Calculated properties

Q: What does vdW-DF2 give for GeH4 adsorbed on bare Ti(0001) (coverage 0.84 per nm², reacted: split into GeH (on Ti) and 3 × H (on Ti), 3 Ge-H bonds opened) (remark: the same calculation in r2SCAN+rVV10 missed its lab check)?
A: The reactive adsorption energy from the gas (negative if exothermic) is -4.56 eV.

Task: estimate the rev-vdW-DF2//r2SCAN+rVV10 result for CO2 adsorbed on aminated monoclinic HfO2(001), with 3.8 bridging NH2 and 3.8 bridging OH per nm² (coverage 0.95 per nm², reacted: CH2NO2 (with NH2 from the surface, on Hf)) (remark: not checked against measurements; the surface is metastable, as it has a lower form; other products may be lower).
Answer: reactive adsorption energy from the gas (negative if exothermic) -1.04 eV